Task: estimate the ωB97X-D3(BJ) result for the exit-channel complex of the gas-phase RhCl3 + AlH3 → RhHCl2 + AlH2Cl ligand exchange (singlet).
Answer: Hirshfeld group charge Q of the atoms originating from the first reactant -0.23 e

Q: What does ωB97X-D3(BJ) give for the product complex for the gas-phase protonolysis reaction RhCl3 + HI → RhCl2I + HCl (singlet)?
A: The Hirshfeld group charge Q of the atoms originating from the first reactant is -0.06 e.

Task: estimate the ωB97X-D3(BJ) result for the reactant complex of the gas-phase reaction HfCpCl3 + cyclo[NHSiH2NHSiH2] → Hf(NHSiH2NHSiH2Cl)CpCl2 (singlet; second reactant: a molecular model of a silazane ring of two Si; surface modeled: silicon nitride).
Answer: Hirshfeld group charge Q of the atoms originating from the first reactant -0.09 e

Task: estimate the ωB97X-D3(BJ) result for the product complex of the gas-phase protolysis Ni(acac)2 + HCl → Ni(acac)Cl + Hacac (triplet; Hacac: acetylacetone (enol), acac: acetylacetonate).
Answer: Hirshfeld group charge Q of the atoms originating from the first reactant 0.21 e and excess of spin-up over spin-down electrons on the first reactant's atoms 1.93

Task: estimate the ωB97X-D3(BJ) result for the reactant complex of the gas-phase oxygen transfer RhCl3 + N2O → RhOCl3 + N2 (singlet).
Answer: Hirshfeld group charge Q of the atoms originating from the first reactant -0.14 e

Task: estimate the ωB97X-D3(BJ) result for the product complex (PC) for the silylation RhCl3(g) + SiH4(g) → Rh(SiH3)Cl2(g) + HCl(g) (singlet).
Answer: Hirshfeld group charge Q of the atoms originating from the first reactant -0.13 e

Q: What does ωB97X-D3(BJ) give for the reactant complex of the gas-phase reaction Hf(N(CH3)2)4 + cyclo[NHSiH2NHSiH2] → Hf(NHSiH2NHSiH2N(CH3)2)(N(CH3)2)3 (singlet; second reactant: a molecular model of a silazane ring of two Si; surface modeled: silicon nitride)?
A: The Hirshfeld group charge Q of the atoms originating from the first reactant is 0.11 e.